Within DFT-r2SCAN, an O atom (bonded to 3 Ga; 2.93 Å from the defect) at an O vacancy holding one H (charge +1; as H on metal; the missing O was bonded to 3 Ga; nearest metals Ga at 1.9 Å, Ga at 2.2 Å, Ga at 2.5 Å, Ga at 3.4 Å and Ga at 3.4 Å) in amorphous In-Ga oxide (In:Ga = 1:5) (remark: such values missed their lab check; a learned potential made the glass; includes a lasting rearrangement of the glass) is found to have a quadrupole coupling C_Q of ¹⁷O of 4.43 MHz and a field-gradient asymmetry η of 0.40.